Task: estimate the DFT (r2SCAN) result for the (01-18) surface of Au2Cd3 in R-3m.
Answer: electron work function 4.0 eV

Q: What does DFT (r2SCAN) give for a (010) slab of orthorhombic Ca1 In2 Pt1 in Cmcm?
A: The electron work function is 3.0 eV.

Q: What does DFT (r2SCAN) give for a (10-10) slab of hexagonal Bi2 Hf6 Pt1 in P-62m?
A: The electron work function is 4.1 eV.

Q: What does r²SCAN+rVV10 give for a (110) slab of tetragonal La4 Mg1 in I4/mmm?
A: The electron work function is 3.0 eV.

Q: What does DFT (r2SCAN) give for the (211) surface of Hg2Ru2O7 in Fd-3m?
A: The electron work function is 6.1 eV.

Task: estimate the DFT (r2SCAN) result for a (11-22) slab of hexagonal Ge3 La5 in P63/mcm.
Answer: electron work function 3.0 eV

Task: estimate the DFT (r2SCAN) result for the (31-3) surface of NiCu4Al5 in C2/m (no spin).
Answer: electron work function 4.7 eV

In the lab, Fe1 Ni4 (Fm-3m) shows a work function of 5 eV.
Task: estimate the DFT (r2SCAN) result for a (121) slab of tetragonal Fe1 Ni4 in I4/m.
Answer: electron work function 5.0 eV

Q: What does r²SCAN+rVV10 give for the (510) surface of Zr5N2 in C2/c?
A: The electron work function is 4.0 eV.

Task: estimate the DFT (r2SCAN) result for the (111) surface of Pt3Ge2 in Cmcm.
Answer: electron work function 5.0 eV

Q: What does DFT (LDA) give for the (0001) surface of Mg2IrSi in P63/mmc?
A: The electron work function is 2.8 eV.

Q: What does DFT-PBEsol give for a (01-12) slab of trigonal C1 Cr1 Ge1 V1 in P-3m1 (ISPIN = 1)?
A: The electron work function is 4.0 eV.